Calculated properties

SiMe3(OMe) adsorbed on bare cubic TaN(100), distorted (molecular adsorption, coverage 0.65 nm⁻²) was studied in r²SCAN+rVV10 (remark: the thin slab distorts; the surface is metastable, as it has a lower form; at best metastable, as a reacted form is lower in r2SCAN+rVV10), where its shortest bond from adsorbate O to surface Ta equals 2.31 Å, its largest change in Si-O bond length on adsorption equals 0.056 Å and its largest change in C-O bond length on adsorption equals 0.036 Å.